DFT results

FeSc3 (Cmcm, #63), double counting: fixed, bands: r2scan, kelvin: 600 by r2SCAN+DMFT at 600 K with a fixed double counting → sensitivity of the electrical resistivity to a factor-of-ten decrease in the assumed scattering rate 86 %
TaZr3C4 (Pm-3m, #221) by r2SCAN, from the Fermi surface → mean plasma energy ħω_p 5.03 eV
ordered ZnGe0.5Si0.5As2 (I-42m, #121) by HSE06+D3 → formation enthalpy -0.2 eV atom⁻¹
Sb8O8BrCl3F4 (Pm, #6) by DFT-HSE06 → calculated E_gap 2.9 eV
ordered Ta1.5Nb0.5MoCN2 (Amm2, #38) by DFT-r2SCAN → calculated E_gap 0.0 eV
Co3B4 (P-4m2) by DFT-r2SCAN → magnetic moment 0.0 μB/atom
Er2HfS5 (C2/m) by r2SCAN+rVV10 → maximum directional lattice thermal conductivity at 300 K from the Boltzmann transport equation with r2SCAN 4.60 W/mK
MoO2F (P4/mmm, #123) by r2SCAN+U → density 4.19 g/cm^3, energy relative to competing phases 70 meV atom⁻¹, density of states at the Fermi level 0.13 per eV per atom
SnBi2S4 (R-3m, #166) by r2SCAN with the gap of HSE06, with independent particles → Im(ñ) of the film at 365 nm 3.23, thin-film refractive index (n) at λ = 365 nm 4.06
La2O2(CO3) (Cmcm), temperature: 300 by Boltzmann equation in r2SCAN → mean relative phonon linewidth at 300 K (r2SCAN) 9.4 %
BiAuLaNa (F-43m, #216) by r2SCAN+rVV10 → density 8.66 g/cm^3, cohesive energy Ec 3.69 eV atom⁻¹
MoLiO2 (C2/m, #12) by r2SCAN+U → bulk modulus 103 GPa